DFT results

According to r²SCAN, a neutral Ir-site vacancy (VIr) in RhIrO4 (space group Cmmm, orthorhombic) (24-atom cell) has a mean density of states in a window of roughly ±0.4 eV centred on EF of 0.612 states/eV per atom.